{"formula": "CHfZr", "sg": "Pmn21", "case": "Ti substituting for Hf (Ti_Hf), 1 in 8", "xc": "DFT-LDA", "density of states within about 0.4 eV of the Fermi level [states/eV per atom]": 0.666}
{"formula": "N3NbTa2", "sg": "P-6", "xc": "DFT (PBE)", "formation energy [eV per atom]": -1.16}
{"formula": "portlandite CaH2O2", "case": "freestanding sheet, 3 layers", "xc": "HSE06@PBE", "ionization energy [eV]": 6.22}
{"formula": "HPbOBr", "sg": "Pnma", "xc": "HSE06 hybrid DFT", "calculated band gap [eV]": 4.13}
{"formula": "O4SiTh", "sg": "I41/amd", "experiment": "density 6.7 g/cm³ (tetragonal, 298 K), a = 7.143, c = 6.327 Å (thorite (zircon type), 298 K, X-ray diffraction)", "xc": "r2SCAN meta-GGA", "density [g/cm³]": 6.653, "mean distance to the nearest neighbour [Å]": 1.760, "lattice constant a [Å]": 7.151, "lattice constant c [Å]": 6.328, "mean distance from Si to its 4 nearest neighbours [Å]": 1.637}
{"formula": "S2Ti", "sg": "P-3m1", "case": "freestanding sheet, 2 layers", "xc": "PBE+D3(BJ)", "cleavage energy [J/m²]": 0.56}
{"formula": "(001) AuBi2PdSn6 surface", "sg": "P2", "case": "17.6 Å film", "xc": "DFT-LDA", "remark": "doubtful: it includes the strain energy of another functional's geometry", "surface energy [J/m²]": 0.57}
{"formula": "(100) Ge2Si2TaTi surface", "sg": "C2", "case": "8.5 Å film", "xc": "DFT (PBEsol)", "density of states within about 0.2 eV of the Fermi level [states/eV per atom]": 0.620}
{"formula": "HfSe2Te2Zr", "sg": "P-3m1", "xc": "r2SCAN+D3(BJ)", "remark": "doubtful", "density of states within about 0.4 eV of the Fermi level [states/eV per atom]": 0.215}
{"formula": "Au4In7Sn", "sg": "P-43m", "case": "Pb substituting for In (Pb_In) (site 1 of 3), 1 in 14", "xc": "PW91", "remark": "doubtful: it includes the strain energy of another functional's geometry", "substitution energy [eV]": 0.39}
{"formula": "ordered Ta0.5Nb0.5P", "sg": "Pc", "xc": "r2SCAN+SOC", "remark": "doubtful: it includes the strain energy of another functional's geometry", "formation energy [eV per atom]": -1.07}
{"formula": "ordered Sn0.5Ge0.5S", "case": "freestanding sheet", "xc": "revPBE", "electron affinity [eV]": 3.02}
{"formula": "C8Nb5W3", "sg": "I4/mmm", "xc": "DFT (PBEsol)", "remark": "doubtful: the cell and its end members may not have kept one structure", "energy of mixing from NbC and WC in the Fm-3m structure [meV/atom]": -22.11}
{"formula": "(10-10) AuCuSn2 surface", "sg": "P-3m1", "case": "3.7 Å film", "xc": "r2SCAN+rVV10+SOC", "density of states within about 0.2 eV of the Fermi level [states/eV per atom]": 0.519}
{"formula": "(11-20) C2SiZr surface", "sg": "R3m", "case": "6.6 Å film", "xc": "DFT (PBEsol)", "electron affinity [eV]": 2.64}
{"formula": "AsGa4InP4", "sg": "I-4", "xc": "PET-OMat-S+D3(BJ) (machine-learned potential)", "transverse speed of sound in a polycrystal [km/s]": 3.053, "elastic Debye temperature [K]": 362.4}
{"formula": "TiNbGeSi3", "sg": "C2", "xc": "DFT (PBEsol)", "formation energy [eV per atom]": -0.60}
{"formula": "zinc blende Si0.5Ge0.5", "case": "Al substituting for Si (Al_Si), 1 in 16", "xc": "r2SCAN meta-GGA", "lattice constant a [Å]": 5.555, "mean distance from the doped site to its 4 nearest neighbours [Å]": 2.448, "change in volume per atom [%]": 0.586}
{"formula": "AgBa2Cu2NaO4", "sg": "P-1", "case": "neutral Cu monovacancy (V_Cu) (8-fold site), 30-atom cell, from the pure elements", "xc": "DFT (PBE)", "formation energy [eV]": 1.17}
{"formula": "GaIn3P2Sb2", "sg": "Fmm2", "xc": "DFT (PBEsol)", "bulk modulus [GPa]": 55}
{"formula": "Al2InP3", "sg": "P3m1", "xc": "PBE+D3", "calculated smallest direct gap [eV]": 1.909}
{"formula": "(11-20) ordered In0.5Ga0.5Sb surface", "sg": "P3m1", "case": "4.5 Å film", "xc": "PBE+D3", "electron affinity [eV]": 3.69}
{"formula": "Hg2PbS5Sn2", "sg": "I4/mmm", "xc": "r2SCAN+rVV10", "density of states within about 0.4 eV of the Fermi level [states/eV per atom]": 0.149}
{"formula": "AsGa2N", "sg": "P3m1", "xc": "DFT (PBE)", "volume [Å³ per atom]": 17.4}